First-principles data

hybrid DFT (HSE06) gives a substitutional I impurity in cubic diamond (C) (q = +1) (remark: from a small supercell, whose images affect the defect strongly; the force constants are rough) an on-site IFC of I (softest axis) of 43.0 eV/Å², a middle eigenvalue of the on-site force-constant matrix of I of 56.4 eV/Å² and an on-site force constant of I along the stiffest direction of 56.4 eV/Å². DFT (r2SCAN) gives a substitutional I impurity in Si-I (q = +1) (remark: rough, as its electronic state depends on the k-points) an on-site IFC of I (softest axis) of 3.3 eV/Å², a middle eigenvalue of the on-site force-constant matrix of I of 3.3 eV/Å² and an on-site force constant of I along the stiffest direction of 4.1 eV/Å².